Ca$_2$Ir$_4$InGe$_3$ (space group C222), Pt$_{Ir}$ (site 1 of 3), 1 in 12 / HSE06 hybrid DFT / substitution energy: -0.21 eV
hexagonal YGaO$_3$ (space group P6$_3$cm), Mn$_{Ga}$, 1 in 6 / r2SCAN+rVV10 / substitution energy: -0.20 eV
Ni8AgCu4Sn3 (space group Pmmm), Mn substituting for Ni (next to 2 Ag, 4 Cu, 4 Ni and 2 Sn), 1 in 16 / DFT (PBEsol) / substitution energy: 0.59 eV
ordered Sc$_{0.25}$Ga$_{0.5}$Al$_{0.25}$N (space group Cmmm), Ti$_{Ga}$, 1 in 8 / DFT (PBEsol) / substitution energy: -2.63 eV
CsSrCO$_3$F (space group Amm2), Lu$_{Sr}$, 1 in 4 / HSE06 hybrid DFT (remark: doubtful: it includes the strain energy of another functional's geometry) / substitution energy: 2.69 eV
Ag$_2$ZnSnS$_3$Te (space group P1), Se$_{S}$ (site 2 of 2), 1 in 15 / optB86b-vdW (remark: doubtful: it includes the strain energy of another functional's geometry) / substitution energy: 0.29 eV
Zr3Ti2S10 (space group P-1), N substituting for S (site 3 of 5), 1 in 20 / HSE06+D3(BJ) (remark: doubtful: it includes the strain energy of another functional's geometry) / substitution energy: 1.95 eV
SrP$_4$ (space group P$\bar{1}$), Ca$_{Sr}$, 1 in 6 / r2SCAN meta-GGA / substitution energy: -0.01 eV
wurtzite-stannite Cu$_2$HgSiS$_4$, Te$_{Si}$, 1 in 4 / r2SCAN+rVV10 / substitution energy: 3.65 eV
Rb2N3I (space group P4/mbm), As substituting for N (5-fold site), 1 in 12 / r2SCAN+D3(BJ)-ATM / substitution energy: 1.26 eV
LiNbO2 (space group P63/mmc), Ni substituting for Li, 1 in 8 / SCAN+rVV10 (remark: doubtful: it includes the strain energy of another functional's geometry) / substitution energy: 4.76 eV
orthorhombic Cu2GeSe3 (space group Imm2), Pt substituting for Ge, 1 in 5 / HSE06 hybrid DFT / substitution energy: 1.30 eV